Computed values

formula  symmetry  case  theory  result
Ti2MoFe  P4/mmm  (110) surface, 8.5 Å film  HISS  density of states within about 0.2 eV of the Fermi energy 0.692 states/eV per atom
Cs3Au2Br  P4/mmm  (110) surface, 5.9 Å film  HSE06  surface energy per unit area 0.1 J/m2